Calculated properties

Crystal; Symmetry; System; Theory; Density of electronic states g(E) within roughly 0.4 eV on either side of the Fermi level [states/eV per atom]
HfAu2In; Fm-3m; Pb substituting for In, 1 in 8; PBEsol; 0.342